LaRh in P63/mmc, (10-10) surface by DFT (PBE) -> E_vac − E_F 2.32 eV
Ca₃H₂La₈N₉(010) slab in C2/m by r2SCAN+rVV10 -> E_vac − E_F 2.21 eV
B₃GaMo₃(010) slab in Cmcm by r2SCAN+rVV10 -> E_vac − E_F 4.00 eV
HfZr₂(010) slab in Cm by r2SCAN meta-GGA -> E_vac − E_F 4.17 eV
alpha-tantalum hemicarbide(011̄1) slab by r2SCAN+rVV10 -> E_vac − E_F 4.55 eV
Al₂Ir₂La(101) slab in P4/nmm by r2SCAN meta-GGA -> E_vac − E_F 3.31 eV
B2 LiPd(310) slab by r2SCAN meta-GGA -> E_vac − E_F 3.59 eV
ε-iron monosilicide(110) slab by r2SCAN meta-GGA -> E_vac − E_F 4.95 eV
Y2Sn in P63/mmc, (11-20) surface by r2SCAN meta-GGA -> E_vac − E_F 3.36 eV
BaCsGe₄Rh₄(010) slab in Cmmm by r2SCAN meta-GGA -> E_vac − E_F 1.51 eV
GaHf₂(101) slab in I4/mcm by r2SCAN+rVV10 -> E_vac − E_F 3.81 eV
Cr3Si-type AlMo₃(211) slab by r2SCAN meta-GGA -> E_vac − E_F 4.26 eV
OsTh₂(112̄0) slab in P6/mmm by r2SCAN+rVV10 -> E_vac − E_F 2.71 eV
Rh₂SbY(110) slab in Fm3̄m by r2SCAN meta-GGA -> E_vac − E_F 3.31 eV
BaGeNi(101) slab in Pnma, spin-unpolarized by r2SCAN meta-GGA -> E_vac − E_F 1.87 eV
HfSiTe (hafnium silicon telluride) in Cmcm, (010) surface by DFT (PBE) -> E_vac − E_F 4.64 eV
Ag₂AuTe₂Tl(101̄) slab in C2/m by r2SCAN+rVV10 -> E_vac − E_F 4.05 eV
RaPdZn in P63/mmc, (10-10) surface by r2SCAN meta-GGA -> E_vac − E_F 3.25 eV
AgBaPdSr(110) slab in F4̄3m by r2SCAN+rVV10 -> E_vac − E_F 2.25 eV
OsAl in Pm-3m, (100) surface by DFT (PBE) -> E_vac − E_F 4.09 eV
Dy₂NiSi₂(013) slab in Immm by r2SCAN meta-GGA -> E_vac − E_F 3.81 eV
Sr2PtAu in Fm-3m, (110) surface by r2SCAN meta-GGA -> E_vac − E_F 2.41 eV
Pd₂PtRb₂(001) slab in C2/m by r2SCAN meta-GGA -> E_vac − E_F 2.24 eV
Hg5Ga2Te8 in P-4m2, (001) surface by DFT (PBE) -> E_vac − E_F 5.02 eV
AsBa₂NZn(100) slab in P4/mmm by r2SCAN+rVV10 -> E_vac − E_F 2.41 eV
PdRuY₂(111) slab in Fm3̄m by r2SCAN+rVV10 -> E_vac − E_F 3.31 eV
NPoSr₃(110) slab in Pm3̄m by r2SCAN+rVV10 -> E_vac − E_F 2.75 eV
AsRbS₂Ta₂(0001) slab in P6₃/mmc by r2SCAN+rVV10 -> E_vac − E_F 2.39 eV
Ir₃V(111) slab in Pm3̄m by DFT (PBE) -> E_vac − E_F 5.33 eV
Hf₂Pd(103) slab in I4/mmm by r2SCAN+rVV10 -> E_vac − E_F 4.14 eV
Mg3Au in P63/mmc, (20-21) surface by r2SCAN meta-GGA -> E_vac − E_F 3.35 eV
AlOs₂Zr(110) slab in Fm3̄m by r2SCAN meta-GGA -> E_vac − E_F 4.62 eV